First-principles data

compound & symmetry & case & functional & lowest optical phonon frequency at Γ (imaginary shown as negative) [cm⁻¹] \\
\hline
trigonal Se & P3221 & -4.5% uniaxial strain along [1-100], other dimensions held & PBE+D3(BJ) & 131.1 \\
InB$_{2}$N$_{3}$ & Cmc2$_{1}$ & -0.75% biaxial strain in the (100) plane & GGA-PBEsol & 84.59 \\